First-principles data

Crystal, Case, Method, Remark, Result
"La:HfO₂ in the non-polar Pbcn phase, with La on 12.5% of cation sites and compensating V_O on 3.12% of O sites", "εxx = εyy = -2% referred to the polar phase's (001) plane, this phase's own lowest-energy orientation, one SQS realization, Hf₂₈La₄O₆₂", DFT (r2SCAN), not checked against measurements, calculated band gap (counting any defect levels) 4.0 eV
"o-Hf₀.₅Zr₀.₅O₂ (Pca2₁, polar)", "εxx = εyy = +3% referred to the polar phase's (011) plane, this phase's own lowest-energy orientation, one SQS realization, Hf₁₆Zr₁₆O₆₄", HSE06 on r2SCAN+rVV10 geometries, not checked against measurements, calculated band gap 5.7 eV
"vacancy-compensated La-doped Pca2₁ ZrO₂, La on 6.25% of cation sites and vacancies on 1.56% of O sites", "εxx = εyy = +2% referred to the polar phase's (111) plane, this phase's own lowest-energy orientation, one SQS realization, Zr₃₀La₂O₆₃", HSE06 on r2SCAN+rVV10 geometries, not checked against measurements, calculated band gap (counting any defect levels) 4.9 eV
"vacancy-compensated Gd-doped Pca2₁ HfO₂, Gd on 12.5% of cation sites and vacancies on 3.12% of O sites", "biaxially strained (-2%) (111) film, single Hf₂₈Gd₄O₆₂ SQS, coherent polarization reversal, O-crossing path through Pbcm (cation planes traversed)", HSE06 on r2SCAN+rVV10 geometries, 4f levels left out, calculated band gap (at the transition state) 4.8 eV
perovskite PbTiO3 with 1 Zr for Ti in 8 formula units, "stress-free, space group P4mm", DFT (LDA), not checked against measurements; functionals give different forms of the perovskite cell, calculated band gap 1.6 eV
silicon-doped wurtzite Al₀.₇₅Sc₀.₂₅N (6.25% of the cation sites) with 2.08% compensating cation vacancies, "(0001)-oriented film at +2% biaxial strain, single Al₃₂Sc₁₂Si₃N₄₈ special quasirandom structure, lowest unconstrained polarization-switching path found for 48 formula units", HSE06 on r2SCAN+rVV10 geometries, -, calculated band gap (at the transition state) 4.0 eV
"ZrO₂, antipolar o-phase (Pbca), Mg on 3.12% of cation sites, 1.56% of O sites vacant for charge compensation and another 1.56% of O sites vacant without compensation", "fully relaxed, single Zr₃₁MgO₆₂ SQS", r2SCAN+rVV10, not checked against measurements, calculated band gap (counting any defect levels) 1.7 eV
"HfO₂:Ce (Pca2₁, Ce on 12.5% of cation sites)", "biaxially strained (-2%) (001) film, single Hf₂₈Ce₄O₆₄ SQS, coherent polarization reversal, O-crossing path through Pbcm (cation planes traversed)", HSE06 on r2SCAN+rVV10 geometries, -, calculated band gap (at the transition state) 3.9 eV
"HfO₂:Y,Ge (P21/c monoclinic), Y on 12.5% and Ge on 6.25% of cation sites, compensating vacancies on 3.12% of O sites", "fully relaxed, single Hf₂₆Y₄Ge₂O₆₂ SQS", hybrid DFT (HSE06), not checked against measurements, calculated band gap (counting any defect levels) 5.3 eV
Mg-Si co-doped wurtzite AlN with 8.33% Mg and 8.33% Si on the cation sites, "(0001)-oriented film at +1% epitaxial strain, biaxial, one Al₄₀Mg₄Si₄N₄₈ special quasirandom structure, uniform switching through the hexagonal layered (h-BN-type) phase", HSE06 on r2SCAN+rVV10 geometries, -, calculated band gap (at the transition state) 4.5 eV
"tetragonal HfO₂:Sc,P (P42/nmc, 6.25% Sc and 6.25% P relative to all cations)", "fully relaxed, single Hf₂₈Sc₂P₂O₆₄ SQS", hybrid DFT (HSE06), "not checked against measurements; the tetragonal cell is distorted, and is tetragonal only on average", calculated band gap (counting any defect levels) 6.1 eV
180° DW on (010) in o-ZrO₂ (Pca21), "with the tetragonal pattern reversed and the polar layers in register, which is locally Pbca", HSE06 on r2SCAN+rVV10 geometries, not checked against measurements, "calculated band gap (of a single domain, on the supercell's k-mesh) 5.5 eV; calculated band gap (with the walls, on the supercell's k-mesh) 5.5 eV"
SnSe₂/Al₂Se₃ heterobilayer with polar α-In₂Se₃-type Al₂Se₃, "(1×1)/(1×1) cell, lattice mismatch taken up by the polar layer, its dipole and fourfold-coordinated side facing SnSe₂", rev-vdW-DF2 with spin-orbit coupling, "not checked against measurements; rough, as the gap is nearly or fully closed", calculated band gap 0.0 eV
"Zn/O co-substituted wurtzite Al₀.₆₇Sc₀.₃₃N (4.17% of cation sites Zn, 4.17% of anion sites O)", "zero stress, single Al₃₀Sc₁₆Zn₂N₄₆O₂ SQS, homogeneous polarization switching via the nonpolar h-BN-like phase", HSE06 on r2SCAN+rVV10 geometries, -, calculated band gap (at the transition state) 2.8 eV
rock salt Zn0.67Mg0.33O with S on 4.17% of the anion sites, "fully relaxed, single Zn₃₂Mg₁₆O₄₆S₂ SQS", HSE06 on r2SCAN+rVV10 geometries, this method missed its lab check, calculated band gap (counting any defect levels) 3.3 eV
monoclinic (P21/c) HfO2 with Mg on 6.25% of the cation sites and compensating vacancies on 3.12% of the O sites, "clamped to the polar phase's (001) plane at -2% biaxial strain, in its own lowest orientation, one quasi-random Hf30Mg2O62 cell", DFT-PBEsol, not checked against measurements, calculated band gap (counting any defect levels) 3.8 eV
Sr-doped tetragonal (P42/nmc) Hf₀.₂₅Zr₀.₇₅O₂ with Sr on 6.25% of cation sites and compensating vacancies on 3.12% of O sites, "fully relaxed, single Zr₂₃Hf₇Sr₂O₆₂ SQS", DFT (r2SCAN), "not checked against measurements; the tetragonal cell is distorted, and is tetragonal only on average; nearer to cubic than to tetragonal", calculated band gap (counting any defect levels) 4.5 eV
polar orthorhombic (Pca21) ZrO₂ with Sr on 6.25% of the cation sites and Ta on 12.5% of the cation sites, "fully relaxed, single Zr₂₆Ta₄Sr₂O₆₄ SQS", DFT (r2SCAN), not checked against measurements, calculated band gap (counting any defect levels) 4.1 eV
Ba₄Zr₃O₁₀ in the Ruddlesden-Popper structure, "biaxially strained (001) film, ε = 0%, space group I4/mmm", r2SCAN+rVV10, not checked against measurements, calculated band gap 3.7 eV
"Mg-Sn co-doped h-BN-like AlN (16.7% Mg, 16.7% Sn of cation sites), constrained to be planar", "fully relaxed, single Al₃₂Mg₈Sn₈N₄₈ SQS", DFT-PBEsol, the same calculation in HSE06 missed its lab check, calculated band gap (counting any defect levels) 1.2 eV
ZrSSe (S-Zr-Se from the bottom) on SnSe₂ bilayer in AbC BcA stacking, "stacking notation starts at the bottom, capitals mark anions, common in-plane lattice imposed on the layers", HSE06 on r2SCAN+rVV10 geometries, not checked against measurements, calculated band gap 1.3 eV
"vacancy-compensated Pr-doped Pca2₁ ZrO₂, Pr on 6.25% of cation sites and vacancies on 1.56% of O sites", "no applied stress, one quasirandom Zr₃₀Pr₂O₆₃ supercell, single-domain homogeneous reversal by way of the T phase (P4_2/nmc)", HSE06 on r2SCAN+rVV10 geometries, 4f levels left out, calculated band gap (at the transition state) 5.0 eV
"w-AlN:Y with Y at 25% of cation sites, filling adjacent (0001) cation layers successively", "σ = 0, Al₃₆Y₁₂N₄₈ supercell", HSE06 on r2SCAN+rVV10 geometries, this method missed its lab check, calculated band gap (counting any defect levels) 3.5 eV
polar orthorhombic (Pca21) HfO2 with Se on 1.56% of the anion sites, "stress-free, Hf32O63Se cell, uniform polarization reversal with the polar and spacer layers swapping roles", HSE06 on r2SCAN+rVV10 geometries, -, calculated band gap (at the transition state) 5.0 eV
AP-stacked bilayer of GaSe-structured InTe with the AbbA CbbC stacking sequence, "stacking notation starts at the bottom, capitals mark anions", HSE06 on r2SCAN+rVV10 geometries, not checked against measurements, calculated band gap 1.7 eV
polar orthorhombic (Pca21) HfO2 with Sc on 9.38% of the cation sites and P on 9.38% of the cation sites, "stress-free, one quasi-random Hf26Sc3P3O64 cell", HSE06 on r2SCAN+rVV10 geometries, not checked against measurements, calculated band gap (counting any defect levels) 5.6 eV
anatase TiO2 with 1 In for Ti and 1 interstitial H in 16 formula units, "lowest arrangement found, stress-free, space group Pm", DD-PBE0 on r2SCAN+rVV10 geometries, not checked against measurements, calculated band gap 3.6 eV
polar orthorhombic (Pca21) ZrO2 with La on 6.25% of the cation sites and Ta on 6.25% of the cation sites, "(001) film at -2% biaxial strain, one quasi-random Zr28La2Ta2O64 cell, uniform polarization reversal with oxygen crossing the cation planes, through Pbcm", HSE06 on r2SCAN+rVV10 geometries, -, calculated band gap (at the transition state) 5.1 eV
"Mg+Si co-substituted Al₀.₇₅Sc₀.₂₅N in the zinc blende structure (cation site fractions: Mg 2.08%, Si 2.08%)", "fully relaxed, single Al₃₄Sc₁₂SiMgN₄₈ SQS", HSE06 on r2SCAN+rVV10 geometries, this method missed its lab check, calculated band gap (counting any defect levels) 3.8 eV
wurtzite AlN with Ca on 8.33% of the cation sites and Hf on 8.33% of the cation sites, "(0001) film at -3% biaxial strain, one quasi-random Al40Ca4Hf4N48 cell, lowest unconstrained path found for polarization reversal in 48 formula units", HSE06 on r2SCAN+rVV10 geometries, -, calculated band gap (at the transition state) 3.3 eV
antipolar orthorhombic (Pbca) ZrO2 with Y on 12.5% of the cation sites and compensating vacancies on 3.12% of the O sites, "clamped to the polar phase's (111) plane at 0% biaxial strain, in its own lowest orientation, one quasi-random Zr28Y4O62 cell", DFT-PBEsol, not checked against measurements, calculated band gap (counting any defect levels) 3.7 eV
Mg-Si co-doped wurtzite AlN with 16.7% Mg and 16.7% Si on the cation sites, "(0001)-oriented film at -3% biaxial strain, single Al₃₂Mg₈Si₈N₄₈ special quasirandom structure, lowest unconstrained polarization-switching path found for 48 formula units", HSE06 on r2SCAN+rVV10 geometries, -, calculated band gap (at the transition state) 3.8 eV